NbAu4 in I4/mmm, (101) surface, 11.4 Å film by DFT (PBEsol) => surface energy 1.64 J m-2
Ta5WC6 in C2/m, (110) surface, 8.9 Å film by r2SCAN meta-GGA => near-Fermi-level density of states (DOS, window half-width ≈ 0.2 eV) 0.383 states/eV per atom
Zr5Rh4Cu in P4/mmm, (110) surface, 7.0 Å film by AM05 (remark: doubtful: it includes the strain energy of another functional's geometry) => surface energy 1.80 J m-2
Ag7Al3 in P1 by HSE06 hybrid DFT => near-Fermi-level density of states (DOS, window half-width ≈ 0.4 eV) 0.221 states/eV per atom
InGaAl3Sb5 in R3m by DFT-LDA (remark: doubtful: it includes the strain energy of another functional's geometry) => formation enthalpy -0.11 eV/atom
TiPt2S2Se4 in P-3m1, neutral S-site vacancy, 36-site supercell, all Δμ = 0 relative to the elemental phases by PET-OMat-S (machine-learned potential) (remark: doubtful: it includes the strain energy of another functional's geometry) => E_form 1.89 eV
B20 NiSi in P213, W substituting for Si, 1 in 16 by SCAN+rVV10 => near-Fermi-level density of states (DOS, window half-width ≈ 0.4 eV) 0.393 states/eV per atom
(11-20)-oriented InGa4NAs4 surface in R3m, thickness t = 3.9 Å by r2SCAN meta-GGA => theoretical band gap 2.16 eV
(0 1 0)-oriented ordered Hf0.5Zr0.5Ge surface in Pmc21, thickness t = 10.7 Å by DFT (PBEsol) => surface energy 2.31 J m-2
t-LaVO4, Pd-on-vanadium substitution, sublattice concentration 1/6 by DFT (PBEsol) => total spin moment per cell 1 μ_B, largest local magnetic moment (spin contribution) 0.318 μ_B
Nb2AuC in R-3m, Cd-on-Au substitution, sublattice concentration 1/7 by DFT (PBEsol) => energy of substitution 0.35 eV
Nb3WMn8 in P3m1 by DFT-LDA => near-Fermi-level density of states (DOS, window half-width ≈ 0.4 eV) 1.433 states/eV per atom
(0 0 1)-oriented CaTiF6 surface in Fm-3m, thickness t = 4.1 Å by SOGGA => electron affinity 4.21 eV
pyrite PdN2 in Pa-3 by HISS => theoretical minimum direct energy gap 0.468 eV
Hg4S2SeTe in I-42m, Bi-on-Te substitution, sublattice concentration 1/4 by HSE03 (remark: doubtful: the moment doesn't fit the electron count, so bands are partly filled on this k-mesh) => theoretical occupied-unoccupied gap 0.000 eV, total spin moment per cell 0.750 μ_B, largest local magnetic moment (spin contribution) 0.220 μ_B
(1 1 1)-oriented MgGa3 surface in Pm-3m, thickness t = 4.8 Å by DFT (PBEsol) => surface energy 0.62 J m-2
LaPdMnGe2 in I-4m2, neutral Pd-site vacancy, 25-atom simulation cell by r2SCAN meta-GGA => near-Fermi-level density of states (DOS, window half-width ≈ 0.4 eV) 0.379 states/eV per atom, spin polarization near the Fermi level 6.85 %, total spin moment per cell 20.36 μ_B, largest local magnetic moment (spin contribution) 3.995 μ_B
GaAl6As6Sb in Cm, neutral As-site vacancy (site 3 of 6), 42-site supercell, all Δμ = 0 relative to the elemental phases by r2SCAN+D3(BJ) (remark: doubtful: it includes the strain energy of another functional's geometry) => E_form 4.66 eV
Sr2HfPtO6 in C2/m, neutral O interstitial, 30-atom cell by HSE06 hybrid DFT => largest host-atom relaxation distance 0.385 Å
Pd3PtZn2 in P4/mmm by r2SCAN meta-GGA => cell parameter a 2.850 Å, length of lattice vector c 10.54 Å, ρ 12.51 g cm⁻³, mean distance to the closest neighbouring atom 2.628 Å, avg. distance from Zn to its 12 NNs 2.690 Å
(1 1 0)-oriented BaLa3 surface in P4/mmm, thickness t = 10.5 Å by HSE06 hybrid DFT (remark: doubtful: it includes the strain energy of another functional's geometry) => surface energy 0.54 J m-2
Rb2Na2Pb4Sb3As in Cm by HSE06 hybrid DFT => theoretical band gap 0.58 eV
TiMn4Al in F-43m by r2SCAN meta-GGA => cell parameter a 6.616 Å, ρ 6.757 g cm⁻³, mean distance to the closest neighbouring atom 2.468 Å, avg. distance from Al to its 16 NNs 2.773 Å
Ni4Au2CuAg2 in C2/m by MACE-MPA-0 (machine-learned potential) => K0 127 GPa